First-principles data

| Compound | System | Theory | Remark | Result |
|---|---|---|---|---|
| gaseous ZrCl4(AsH3) | - | PBE0-D3(BJ) | - | shortest Zr-Cl distance (centre to ligand) 2.331 Å; longest Zr-Cl distance (centre to ligand) 2.345 Å; Zr-As distance (centre to ligand) 2.996 Å; intrinsic atomic orbital charge on the central Zr 1.20 e; Bader charge on the central Zr 2.37 e |
| gas-phase dissociation AlBr3(PMe3) → AlBr2(PMe3) + Br | - | r2SCAN-D4//ωB97X-D3(BJ) | not checked against measurements | bond dissociation energy at 0 K 4.45 eV |
| magnesium-doped HfO$_2$, antipolar orthorhombic phase (Pbca), 3.12% of cation sites doped, 1.56% of oxygen sites vacant as compensation | -1% biaxial strain relative to the polar phase's (111) plane, lowest-energy orientation for this phase, one Hf$_{31}$MgO$_{63}$ SQS cell | HSE06 on r2SCAN+rVV10 geometries | not checked against measurements | highest filled level relative to the polar Pca21 film's (aligned at the anions) -0.09 eV; lowest empty level relative to the polar Pca21 film's (aligned at the anions) 0.02 eV |
| TiO$_2$ in the rutile structure with Ge occupying 5 of the Ti sites in 8 formula units | one quasi-random cell, stress-free, space group Immm | r2SCAN+rVV10 | not checked against measurements | calculated band gap 2.1 eV |